Simulation summary

When a C atom (in C3H7ClSi; bonded to 2 H and 2 C) of the adsorbed product of the step O-Si(nPr)Cl2* + H → O-Si(nPr)Cl* + HCl (earlier: Si(nPr)Cl3 binds at O-H and loses Cl as HCl) on low-cristobalite SiO2 (101) facet terminated by single silanols at 4.9/nm² (at a coverage of 0.61/nm²) is calculated with r2SCAN ΔSCF on r2SCAN+rVV10 geometries (remark: not checked against measurements; the product may have lower forms), the core-level C 1s binding-energy shift (relative to C bonded to 2 H and 2 C in gaseous Si(nPr)Cl3) is -0.66 eV, the initial-state part of the C 1s shift (relative to C bonded to 2 H and 2 C in gaseous Si(nPr)Cl3) is 0.04 eV and the final-state (screening) part of the C 1s shift (relative to C bonded to 2 H and 2 C in gaseous Si(nPr)Cl3) is -0.70 eV. We ran PBEsol ΔSCF on r2SCAN+rVV10 geometries on a C atom (in C4H10Ga; bonded to 2 H, C and Ga; one of 2 alike) of reacted GaEt3 (split into C4H10Ga (on Si) and C2H5 (on Si)) on adsorbate-free Si(100) with buckled Si-Si dimers in a p(2×2) arrangement (at a coverage of 0.85/nm²) (remark: not checked against measurements; other products may be lower) and found that its core-level C 1s binding-energy shift (relative to C bonded to 2 H, C and Ga in gaseous GaEt3) is -0.80 eV.